DFT results

Calculations on the gas-phase reaction ZnMeI → ZnI + Me with a collision-limit estimate on CCSD(T)//PBE0-D3(BJ) (remark: not checked against measurements) yield a log10 of an upper bound on the high-pressure rate constant in s⁻¹ at 200 °C of -16.6, a log10 of an upper bound on the high-pressure rate constant in s⁻¹ at 300 °C of -10.6 and a log10 of an upper bound on the high-pressure rate constant in s⁻¹ at 400 °C of -6.4.